Simulation summary

AM05 gives Ni6SiGe (space group #225) (remark: doubtful: it includes the strain energy of another functional's geometry) a mixing enthalpy with respect to Pm-3m Ni3Si and Pm-3m Ni3Ge of 5.380 meV per atom.